Simulation summary

compound  symmetry  case  functional  remark  result
CaCu5-type SrCu5  -  at the r2SCAN equilibrium geometry  LAK + Boltzmann transport with a constant relaxation time  the same calculation in r2SCAN missed its lab check on Hall coefficients for a constant mean free path; a component's sign depends on the scattering that is assumed  ordinary weak-field Hall coefficient at 295 K (negative if electron-like) (field along a) 0.379 ×10⁻¹⁰ m³/C; ordinary weak-field Hall coefficient at 295 K (negative if electron-like) (field along c) -2.81 ×10⁻¹⁰ m³/C; ordinary weak-field Hall coefficient at 295 K (negative if electron-like) (averaged over directions) -0.683 ×10⁻¹⁰ m³/C
L21 Pd2ScAl  -  at the r2SCAN equilibrium geometry  r²SCAN + Boltzmann transport with a constant mean free path  this method missed its lab check; the lattice has imaginary phonons at 295 K in one or more functionals  ordinary weak-field Hall coefficient at 295 K (negative if electron-like) 1.36 ×10⁻¹⁰ m³/C
ZrCl  R-3m, no. 166  at the r2SCAN equilibrium geometry  r²SCAN+SOC + Boltzmann transport with a constant relaxation time  the same calculation in r2SCAN missed its lab check on Hall coefficients for a constant mean free path; without dispersion, so weakly bound layers or chains may lie too far apart; the lattice has imaginary phonons at 295 K in one or more functionals; the mean Hall coefficient's sign depends on the scattering that is assumed; so anisotropic that a polycrystal's value can lie far from the mean; numerically unsure, as it hardly conducts in one direction  ordinary weak-field Hall coefficient at 295 K (negative if electron-like) (field along a) -76.4 ×10⁻¹⁰ m³/C; ordinary weak-field Hall coefficient at 295 K (negative if electron-like) (field along c) 46.6 ×10⁻¹⁰ m³/C; ordinary weak-field Hall coefficient at 295 K (negative if electron-like) (averaged over directions) -35.4 ×10⁻¹⁰ m³/C
RhBi2  P21/c, no. 14  r2SCAN-relaxed structure, b < a < c  LAK + Boltzmann transport with a constant mean free path  the same calculation in r2SCAN missed its lab check; so anisotropic that a polycrystal's value can lie far from the mean  ordinary weak-field Hall coefficient at 295 K (negative if electron-like) (averaged over directions) -12.3 ×10⁻¹⁰ m³/C
face-centered cubic Ba  -  at the r2SCAN equilibrium geometry  r²SCAN + Boltzmann transport with a constant relaxation time  this method missed its lab check on Hall coefficients for a constant mean free path; the lattice has imaginary phonons at 295 K in one or more functionals  ordinary weak-field Hall coefficient at 295 K (negative if electron-like) 45.0 ×10⁻¹⁰ m³/C
B2 MgRh  -  at the r2SCAN equilibrium geometry  PBEsol + Boltzmann transport with a constant mean free path  the same calculation in r2SCAN missed its lab check  ordinary weak-field Hall coefficient at 295 K (negative if electron-like) 1.04 ×10⁻¹⁰ m³/C
ZrPd2  I4/mmm, no. 139  at the r2SCAN equilibrium geometry  r²SCAN+SOC + Boltzmann transport with a constant relaxation time  the same calculation in r2SCAN missed its lab check on Hall coefficients for a constant mean free path; the lattice has imaginary phonons at 295 K in one or more functionals; the mean Hall coefficient's sign depends on the scattering that is assumed; so anisotropic that a polycrystal's value can lie far from the mean  ordinary weak-field Hall coefficient at 295 K (negative if electron-like) (field along a) -4.31 ×10⁻¹⁰ m³/C; ordinary weak-field Hall coefficient at 295 K (negative if electron-like) (field along c) 0.619 ×10⁻¹⁰ m³/C; ordinary weak-field Hall coefficient at 295 K (negative if electron-like) (averaged over directions) -2.67 ×10⁻¹⁰ m³/C
Heusler LiPd2Ge  Fm-3m, no. 225  at the r2SCAN equilibrium geometry  PBEsol + Boltzmann transport with a constant relaxation time  the same calculation in r2SCAN missed its lab check on Hall coefficients for a constant mean free path; the lattice has imaginary phonons at 295 K in one or more functionals  ordinary weak-field Hall coefficient at 295 K (negative if electron-like) 0.308 ×10⁻¹⁰ m³/C